First-principles data

compound	system	functional	remark	result
a-HfF₄	reaction Hf(hfac)* + 3 F* → Hf vacancy + HfF3(hfac)(g) at a top Hf atom (originally bonded to 6 F), cell area 1.39 nm²	HSE06-D3(BJ)//r2SCAN+rVV10	not checked against measurements; one site of one small amorphous model	desorption energy of the etch product 3.22 eV
reaction of [NbOCl(OH)₂(H₂O)₂] with H⁺ and Cl⁻ in water to give [NbOCl₂(OH)(H₂O)₂] and H₂O	-	ωB97M-V/C-PCM//B3LYP-D4 with no outer waters and a literature proton hydration energy	not checked against measurements, and ωB97M-V/SMD's mean absolute error on binding constants is 8.1 log units	log10 of the equilibrium constant at 25 °C -0.4